Computed values

[rev-vdW-DF2] CH3CH2CH2CH adsorbed on NiAl(110) exposing both Al and Ni atoms: shortest interfacial C–Ni bond, adsorbate C to surface Ni = 2.01 Å, shortest interfacial C–Al bond, adsorbate C to surface Al = 2.02 Å, shortest interfacial H–Ni bond, adsorbate H to surface Ni = 1.78 Å, intra-adsorbate C–H bond length = 1.15 Å, longest intra-adsorbate C-C bond length = 1.54 Å